Computed values

Task: estimate the r2SCAN+rVV10, from the optical spectrum result for orthorhombic Bi2SnSr2 [Immm].
Answer: plasma energy of the free electrons 4.03 eV

Task: estimate the r2SCAN+rVV10, from the optical spectrum result for SrNi2Si [P63/mmc].
Answer: plasma energy of the free electrons 5.50 eV

Q: What does r2SCAN, from the optical spectrum give for orthorhombic Ti2GeSi3 [C2221]?
A: The plasma energy of the free electrons is 5.15 eV.

Task: estimate the PBEsol, from the optical spectrum result for orthorhombic HfSc2N3 [Immm] (wavelength: 633, thickness: 10).
Answer: plasma energy of the free electrons 5.77 eV

Q: What does r2SCAN, from the optical spectrum give for tetragonal Zn3Ni12Hf [P4/mmm]?
A: The plasma energy of the free electrons is 3.50 eV.

Task: estimate the r2SCAN, from the optical spectrum result for cubic Pd12W [Im-3].
Answer: plasma energy of the free electrons 2.33 eV

Q: What does r2SCAN, from the optical spectrum give for Heusler AlCu2Sc?
A: The plasma energy of the free electrons is 5.14 eV.

Task: estimate the r2SCAN, from the optical spectrum result for beta-tungsten monoboride.
Answer: plasma energy of the free electrons 7.45 eV

Task: estimate the r2SCAN, from the optical spectrum result for trigonal Hf6CN2 [P-31m].
Answer: plasma energy of the free electrons 2.61 eV

Task: estimate the r2SCAN, from the optical spectrum result for V3Te [Pm-3n].
Answer: plasma energy of the free electrons 3.78 eV

Q: What does r2SCAN, from the optical spectrum give for PtBi2 [P31m]?
A: The plasma energy of the free electrons is 3.35 eV.

Q: What does r2SCAN, from the optical spectrum give for hexagonal TlMgNa2 [P63/mmc]?
A: The plasma energy of the free electrons is 4.30 eV.

Task: estimate the r2SCAN, from the optical spectrum result for rhombohedral Al4Ta2C5 [R-3m].
Answer: plasma energy of the free electrons 2.97 eV

Task: estimate the r2SCAN+rVV10, from the optical spectrum result for tetragonal Bi2ZnTi4 [I4/mcm].
Answer: plasma energy of the free electrons 2.16 eV

Task: estimate the r2SCAN+rVV10, from the optical spectrum result for tetragonal Sc2O [I41/amd].
Answer: plasma energy of the free electrons 2.64 eV

Task: estimate the r2SCAN, from the optical spectrum result for PrRh6P4 [P-6].
Answer: plasma energy of the free electrons 2.25 eV

Task: estimate the r2SCAN, from the optical spectrum result for tetragonal CuBiAg2Se4 [I-4].
Answer: plasma energy of the free electrons 2.18 eV

Q: What does r2SCAN, from the optical spectrum give for rock-salt lanthanum monotelluride [Fm-3m]?
A: The plasma energy of the free electrons is 4.96 eV.

Q: What does r2SCAN, from the optical spectrum give for ZrNi4Zn [F-43m]?
A: The plasma energy of the free electrons is 2.99 eV.

Q: What does r2SCAN, from the optical spectrum give for monoclinic Sc6BiSe5 [C2/m]?
A: The plasma energy of the free electrons is 3.40 eV.

Task: estimate the r2SCAN, from the optical spectrum result for 1T-molybdenum disulphide.
Answer: plasma energy of the free electrons 3.53 eV

Task: estimate the r2SCAN, from the optical spectrum result for Heusler AlCrFe2.
Answer: plasma energy of the free electrons 3.48 eV

Task: estimate the r2SCAN, from the optical spectrum result for orthorhombic Rh5Zr3 [Cmcm].
Answer: plasma energy of the free electrons 2.78 eV

Q: What does r2SCAN, from the optical spectrum give for monoclinic IrBiO4 [P21/c]?
A: The plasma energy of the free electrons is 1.10 eV.

Q: What does r2SCAN, from the optical spectrum give for L12 MnNi3 [Pm-3m]?
A: The plasma energy of the free electrons is 5.88 eV.

Task: estimate the PBEsol, from the optical spectrum result for hexagonal Sn3Zr5 [P63/mcm] (wavelength: 1550, thickness: 10).
Answer: plasma energy of the free electrons 2.46 eV

Q: What does r2SCAN, from the optical spectrum give for TiTaMo [C2/m]?
A: The plasma energy of the free electrons is 4.14 eV.

Task: estimate the PBEsol, from the optical spectrum result for monoclinic Zr4SrTe8 [C2/m] (wavelength: 555, thickness: 200).
Answer: plasma energy of the free electrons 2.76 eV

Task: estimate the r2SCAN+rVV10, from the optical spectrum result for rhombohedral HgPm4S2 [R-3m].
Answer: plasma energy of the free electrons 2.40 eV

Task: estimate the r2SCAN, from the optical spectrum result for monoclinic Pt3Co7 [C2/m].
Answer: plasma energy of the free electrons 5.71 eV

Q: What does r2SCAN, from the optical spectrum give for Ti3SiC2 [P63/mmc]?
A: The plasma energy of the free electrons is 4.29 eV.

Task: estimate the r2SCAN+rVV10, from the optical spectrum result for La4SbTe2 [I-42d].
Answer: plasma energy of the free electrons 1.61 eV